Simulation summary

InP (space group F4̄3m), pulled along [100] under a steady isostatic pressure of 8 GPa, otherwise free to deform, stress and strain zeroed after pressurization by PBEsol → σ_true (tension, ε = 15%) 11.4 GPa, σ_true (tension, ε = 17.5%) 13.8 GPa
AlN (space group P63mc), ordered alloy with Mn on 1 of 8 Al sites, wurtzite structure, neutral Al7MnN8 cell of symmetry P3m1, in tension along [0001], other stresses relaxed by r²SCAN → σ_true (tension, ε = 1%) 2.60 GPa, σ_true (tension, ε = 2.5%) 6.84 GPa, σ_true (tension, ε = 5%) 12.5 GPa, σ_true (tension, ε = 7.5%) 20.3 GPa, σ_true (tension, ε = 10%) 27.9 GPa, σ_true (tension, ε = 12.5%) 34.2 GPa
TiN (space group Fm3̄m), under [110] uniaxial tensile stress by RPBE → σ_true (tension, ε = 1%) 4.17 GPa, σ_true (tension, ε = 2.5%) 9.94 GPa, σ_true (tension, ε = 5%) 18.4 GPa, σ_true (tension, ε = 7.5%) 25.7 GPa, σ_true (tension, ε = 10%) 31.7 GPa, σ_true (tension, ε = 12.5%) 36.5 GPa
Cu (space group Fm3̄m), constant hydrostatic P = −2 GPa, tension ∥ [100], other σij relaxed, σ and ε referenced to the state under P alone by PBEsol (remark: past the first instability in r2SCAN) → σ_true (tension, ε = 42.5%) 26.7 GPa
Ta (space group Im3̄m), under [110] uniaxial tensile stress by r²SCAN (remark: past the first instability in r2SCAN) → σ_true (tension, ε = 10%) 13.9 GPa, σ_true (tension, ε = 12.5%) 18.2 GPa, σ_true (tension, ε = 15%) 22.4 GPa, σ_true (tension, ε = 17.5%) 25.8 GPa, σ_true (tension, ε = 20%) 28.1 GPa, σ_true (tension, ε = 22.5%) 30.5 GPa
Al₂O₃ (space group R3̄c), corundum structure, uniaxial tension along [0001], all other stress components relaxed by RPBE → σ_true (tension, ε = 1%) 4.10 GPa, σ_true (tension, ε = 2.5%) 10.0 GPa, σ_true (tension, ε = 5%) 19.6 GPa, σ_true (tension, ε = 7.5%) 28.7 GPa, σ_true (tension, ε = 10%) 37.2 GPa, σ_true (tension, ε = 12.5%) 44.6 GPa
MoSi₂ (space group I4/mmm), C11b-type structure, uniaxially strained normal to (110), without Poisson contraction by r²SCAN → σ_true (tension, ε = 1.2%) 5.37 GPa, σ_true (tension, ε = 3%) 12.5 GPa, σ_true (tension, ε = 6%) 22.2 GPa, σ_true (tension, ε = 9%) 29.4 GPa
RuAl (space group Pm3̄m), under [100] uniaxial tensile stress by r²SCAN → σ_true (tension, ε = 1%) 2.36 GPa, σ_true (tension, ε = 2.5%) 5.71 GPa, σ_true (tension, ε = 5%) 10.8 GPa, σ_true (tension, ε = 7.5%) 15.3 GPa, σ_true (tension, ε = 10%) 19.3 GPa, σ_true (tension, ε = 12.5%) 22.8 GPa
CoSi2 (space group Fm-3m), fluorite-type structure, in tension along [221], other stresses relaxed by RPBE (remark: the structure may change to another form before the highest stress) → σ_true (tension, ε = 17.5%) 22.5 GPa, σ_true (tension, ε = 20%) 25.0 GPa, σ_true (tension, ε = 22.5%) 26.7 GPa, σ_true (tension, ε = 25%) 27.5 GPa, σ_true (tension, ε = 27.5%) 27.5 GPa, σ_true (tension, ε = 28.7%) 27.3 GPa
Ir (space group Fm-3m), in tension along [110], other stresses relaxed by RPBE → σ_true (tension, ε = 1%) 5.14 GPa, σ_true (tension, ε = 2.5%) 11.8 GPa, σ_true (tension, ε = 5%) 20.3 GPa, σ_true (tension, ε = 7.5%) 25.4 GPa
MgO (space group Fm3̄m), under [100] uniaxial tensile stress by PBEsol (remark: past the first instability in r2SCAN) → σ_true (tension, ε = 12.5%) 15.2 GPa, σ_true (tension, ε = 15%) 15.8 GPa, σ_true (tension, ε = 17.5%) 16.0 GPa, σ_true (tension, ε = 20%) 16.0 GPa, σ_true (tension, ε = 22.5%) 15.7 GPa
WSi₂ (space group I4/mmm), C11b phase, under uniaxial tensile stress along [110] by PBEsol → σ_true (tension, ε = 1%) 4.59 GPa, σ_true (tension, ε = 2.5%) 10.9 GPa, σ_true (tension, ε = 5%) 19.8 GPa, σ_true (tension, ε = 7.5%) 27.0 GPa, σ_true (tension, ε = 10%) 32.5 GPa
Ga₂O₃ (space group C2/m), β-Ga₂O₃-type cell with a longest and b shortest, β = 104°, strain applied only perpendicular to the (001) planes, transverse dimensions held constant by RPBE (remark: past the first instability in r2SCAN) → σ_true (tension, ε = 9.8%) 21.1 GPa, σ_true (tension, ε = 10.1%) 20.8 GPa, σ_true (tension, ε = 10.5%) 15.2 GPa, σ_true (tension, ε = 12%) 6.69 GPa
GaAs (space group F4̄3m), pulled along [100] under a steady isostatic pressure of 8 GPa, otherwise free to deform, stress and strain zeroed after pressurization by PBEsol → σ_true (tension, ε = 15%) 15.0 GPa, σ_true (tension, ε = 17.5%) 17.3 GPa, σ_true (tension, ε = 20%) 19.1 GPa, σ_true (tension, ε = 22.5%) 20.4 GPa, σ_true (tension, ε = 25%) 21.4 GPa
Si (space group Fd3̄m), constant hydrostatic P = −2 GPa, tension ∥ [100], other σij relaxed, σ and ε referenced to the state under P alone by r²SCAN → σ_true (tension, ε = 15%) 20.3 GPa, σ_true (tension, ε = 17.5%) 23.0 GPa, σ_true (tension, ε = 20%) 25.3 GPa, σ_true (tension, ε = 22.5%) 27.0 GPa, σ_true (tension, ε = 25%) 28.1 GPa, σ_true (tension, ε = 27.5%) 28.8 GPa
NiAl (space group Pm3̄m), pulled along [100] under a steady isostatic pressure of 8 GPa, otherwise free to deform, stress and strain zeroed after pressurization by RPBE → σ_true (tension, ε = 15%) 8.85 GPa, σ_true (tension, ε = 17.5%) 10.1 GPa, σ_true (tension, ε = 20%) 11.2 GPa, σ_true (tension, ε = 22.5%) 12.4 GPa, σ_true (tension, ε = 25%) 14.3 GPa, σ_true (tension, ε = 27.5%) 16.6 GPa